rhombohedral SnRh2Ba in R-3m by r²SCAN => softest optical mode frequency at q = 0 (negative if unstable) 55.30 cm⁻¹
Ba3Hf3Sb2P4 in P-1 by PBEsol => softest optical mode frequency at q = 0 (negative if unstable) 64.12 cm⁻¹